| crystal | symmetry | theory | result |
|---|---|---|---|
| zinc iron chromium oxide ZnFeCrO₄ | Imma, orthorhombic | r2SCAN+U | distance between the nearest zinc and oxygen atoms 1.96 Å; distance between the nearest chromium and oxygen atoms 1.99 Å; distance between the nearest iron and oxygen atoms 2.02 Å |
| GaCsS₂-mC16 | - | r2SCAN+rVV10 | distance between the nearest gallium and sulfur atoms 2.28 Å; distance between the nearest cesium and sulfur atoms 3.62 Å |